When brannerite-type MgV2O6 (space group C2/m) is calculated with r²SCAN+rVV10, the density ρ is 3.76 g/cm³, the energy relative to the most stable decomposition products is -13 meV/atom and the cohesive energy Ec is 5.90 eV atom⁻¹.